When the (10-1) face of cryolite-type sodium hexafluorovanadate(III) (F termination above F, from the bulk band edges) is calculated with r2SCAN+U, the ionisation energy is 5.73 eV.

When the (110) face of magnesium cadmium telluride (MgCd7Te8) in F-43m, #216 (half a layer of Cd4Te4 termination above MgCd3Te4, from the bulk band edges) is calculated with r2SCAN+rVV10, the ionisation energy is 5.73 eV.